DFT results

We ran r²SCAN on a Zn atom (bonded to 4 O; 3.51 Å from the defect) at an O vacancy holding one H (charge -1; as H on metal; the missing O was bonded to 1 Ga and 3 Zn; nearest metals Zn at 2.0 Å, Ga at 2.0 Å, In at 2.1 Å, Zn at 2.8 Å and Ga at 2.9 Å) in amorphous InGaZnO4 (cooled at 3 K/ps) (remark: such values missed their lab check; a learned potential made the glass; metals trap two of the electrons, and in HSE06 such forms are almost never as stable as charge +1; the sign means little, as η is near 1) and found that its nuclear quadrupole coupling constant C_Q of ⁶⁷Zn is 15.2 MHz and its EFG asymmetry parameter η is 0.96.